LDA gives W3Mo2(100) surface (space group C2/m, no. 12) (19.2 Å film) a mean nearest-neighbour distance of 2.642 angstrom, a z_max − z_min of the slab's atomic positions of 17.56 angstrom and a shortest interatomic distance of 2.523 angstrom.
r²SCAN predicts that MgCdS2(11-20) surface (space group R-3m, no. 166) (7.6 Å film) has a mean nearest-neighbour distance of 2.483 angstrom, a z_max − z_min of the slab's atomic positions of 5.855 angstrom and a shortest interatomic distance of 2.420 angstrom.
PBEsol predicts that the (10-10) surface of RhCo2 (space group P-3m1) (4.5 Å film) has a mean nearest-neighbour distance of 2.418 angstrom, a z_max − z_min of the slab's atomic positions of 2.871 angstrom and a shortest interatomic distance of 2.372 angstrom.
PBE+D3(BJ) predicts that a two-dimensional (2D) nanosheet of Bi2Te3 (space group R-3m, no. 166) (2 layers) has a mean nearest-neighbour distance of 3.098 angstrom, a thickness between the outermost atoms of 17.72 angstrom and an average interlayer spacing of 10.17 angstrom.